Simulation summary

Task: estimate the r2SCAN result for BiGaWO₆ (space group P3̄1c).
Answer: mean electronic permittivity 5.92

Q: What does r2SCAN give for Ruddlesden–Popper Sr3Ti2O7 (space group I4/mmm)?
A: The strongest infrared line is 93 cm-1, the strongest infrared line's intensity is 5760 km/mol, the total infrared intensity is 19792 km/mol and the highest polar longitudinal frequency is 742 cm-1.

Q: What does r2SCAN give for cesium silicofluoride (Cs₂SiF₆) (space group Fm3̄m)?
A: The rms displacement along one axis at 0 K (Cs) is 0.049 Å, the rms displacement along one axis at 0 K (Si) is 0.051 Å and the rms displacement along one axis at 0 K (F) is 0.071 Å.

Q: What does HSE06 give for S 2p3/2 core-level photoemission in Sc₂SeS₂ (space group Immm)?
A: The binding energy from the valence band top is 159.98 eV.

Task: estimate the r2SCAN+rVV10 result for AgInSiSe₄ (space group I4̄) (T = 300 K).
Answer: lattice thermal conductivity 1.5 W/(m K), isotopically pure lattice thermal conductivity 1.5 W/(m K), lattice thermal conductivity in 100 nm grains 0.95 W/(m K), lattice thermal diffusivity 1.0 mm²/s, isochoric heat capacity 1.44 MJ/(m³ K) and heat capacity weighted anharmonic linewidth percent of frequency 2.7

Q: What does r2SCAN give for double perovskite LiNd₂OsO₆ (T = 600 K)?
A: The lattice thermal conductivity is 2.0 W/(m K), the isotopically pure lattice thermal conductivity is 2.0 W/(m K), the lattice thermal conductivity in 100 nm grains is 1.7 W/(m K), the lattice thermal diffusivity is 0.63 mm²/s, the isochoric heat capacity is 3.20 MJ/(m³ K) and the heat capacity weighted anharmonic linewidth percent of frequency is 7.8.

Q: What does r2SCAN give for yttrium oxytungstate (Y₂WO₆) (space group P2₁2₁2₁) (remark: signs depend on the cell's orientation)?
A: The ions' part of the Pockels coefficient (r52) is 0.18 pm/V, the ions' part of the Pockels coefficient (r41) is 0.10 pm/V and the ions' part of the Pockels coefficient (r63) is 0.08 pm/V.

Task: estimate the r2SCAN result for Al8Si (space group I4/mmm).
Answer: plasma energy 10.8 eV, root mean square Fermi speed 1.38 ×10⁶ m/s, coupling weighted logarithmic mean phonon energy 24 meV, coupling weighted root mean square phonon energy 28 meV, lambda times mean square phonon energy 410 meV² and phonon energy below which half of lambda lies 24 meV

Q: What does r2SCAN + SOC give for positive charge carriers (holes) in Sr₂PtTiO₆ (space group I4/m) (remark: The undoped crystal's own electrons and holes change the coefficient by 10 μV/K or more up to 10¹⁸ per cm³ at 900 K, and the second set's often at heavier doping and lower temperature too. Those values hang on the gap, and on giving electrons and holes the same relaxation time. r2SCAN usually makes a gap too narrow. HSE06 gives these bands a gap of 2.48 eV)?
A: The Seebeck coefficient at 900 K (doping 1e+18 per cm³) is 504 μV/K, the Seebeck coefficient at 900 K (doping 1e+19 per cm³) is 622 μV/K, the Seebeck coefficient at 900 K (doping 1e+20 per cm³) is 427 μV/K and the Seebeck coefficient at 900 K (doping 1e+21 per cm³) is 230 μV/K.

Q: What does r2SCAN + SOC give for positive charge carriers (holes) in orthorhombic perovskite yttrium indate?
A: The highest power factor over relaxation time (300 K) is 9.8 ×10¹⁰ W/(m K² s), the highest power factor over relaxation time (600 K) is 23 ×10¹⁰ W/(m K² s) and the highest power factor over relaxation time (900 K) is 30 ×10¹⁰ W/(m K² s).

Task: estimate the HSE06 + SOC result for positive charge carriers (holes) in Ca₂Bi (space group I4/mmm).
Answer: Seebeck coefficient at 900 K (doping 1e+18 per cm³) -187 μV/K, Seebeck coefficient at 900 K (doping 1e+19 per cm³) -142 μV/K, Seebeck coefficient at 900 K (doping 1e+20 per cm³) 227 μV/K and Seebeck coefficient at 900 K (doping 1e+21 per cm³) 170 μV/K

Q: What does r2SCAN + SOC give for palladium monoselenide (PdSe) (space group P4₂/m) (remark: The undoped crystal's own electrons and holes change the coefficient by 10 μV/K or more up to 10²⁰ per cm³ at 300 K, up to 10²¹ at 600 K and up to 10²¹ at 900 K, and the second set's often at heavier doping and lower temperature too. Those values, of which some even have their sign reversed, hang on the overlap, and on giving electrons and holes the same relaxation time. r2SCAN can close a real gap. HSE06 gives these bands a gap of 0.29 eV)?
A: The undoped Seebeck coefficient (a, 300 K) is -2 μV/K, the undoped Seebeck coefficient (a, 600 K) is -28 μV/K, the undoped Seebeck coefficient (a, 900 K) is -54 μV/K, the undoped Seebeck coefficient (c, 300 K) is 31 μV/K, the undoped Seebeck coefficient (c, 600 K) is 32 μV/K and the undoped Seebeck coefficient (c, 900 K) is -1 μV/K.